Calculated properties

InMe3 adsorbed on Si(100)-(2×1), with one NH2 and one H on each dimer, and every NH2 on the same side of the row, coverage 0.85 per nm², intact
functional: RPBE-D3//r2SCAN+rVV10
remark: not checked against measurements
adsorption energy (negative if bound): -0.78 eV

SiHCl3 adsorbed on the α-quartz SiO2 (0001) surface (9.7 geminal silanols nm⁻²), coverage 0.70 per nm², intact
functional: rev-vdW-DF2//r2SCAN+rVV10
remark: the same calculation in r2SCAN+rVV10 missed its lab check
adsorption energy (negative if bound): -0.30 eV

WCl5 adsorbed on hydroxylated monoclinic HfO2(-111), with 2.3 terminal OH, 2.3 bridging OH and 2.3 H2O per nm², coverage 0.76 per nm², intact
functional: r2SCAN+rVV10
remark: not checked against measurements; a bond of the surface opens
adsorption energy (negative if bound): -3.24 eV

SiMe3F adsorbed on bare Ru(0001), coverage 0.99 per nm², intact
functional: vdW-DF2
remark: the same calculation in r2SCAN+rVV10 missed its lab check; at best metastable, as a reacted form is lower in r2SCAN+rVV10
adsorption energy (negative if bound): -0.42 eV

Mo(110) with adsorbed SiH4
functional: r2SCAN+rVV10//rev-vdW-DF2
remark: the same calculation in rev-vdW-DF2 missed its lab check; some starts fell apart, so it may be short-lived
adsorption energy E_ads (negative = bound): -2.78 eV

Al(NMe2)3 adsorbed on amorphous Al2O3 with 7.2 OH per nm², coverage 0.90 per nm², intact
functional: rev-vdW-DF2//r2SCAN+rVV10
remark: not checked against measurements; one small patch, and a learned potential made the glass; counts from the monomer, though the vapour can be largely dimers; the surface is metastable, as it has a lower form; at best metastable, as a reacted form is lower in r2SCAN+rVV10; a bond of the surface opens
adsorption energy (negative if bound): -2.12 eV

Ir(EtCp)(chd) adsorbed on Ir(211) precovered with 1.6 (EtCp) per nm², 1.82 nm² cell, chd: 1,3-cyclohexadiene
functional: rev-vdW-DF2
remark: this method missed its lab check on clean surfaces
adsorption energy E_ads (negative = bound): -3.01 eV

SF6 adsorbate on β-phase Si3N4(0001) with 6.0 F and 6.0 NH per nm², coverage 0.67 per nm², intact
functional: rev-vdW-DF2//r2SCAN+rVV10
remark: not checked against measurements
adsorption energy (negative if bound): -0.21 eV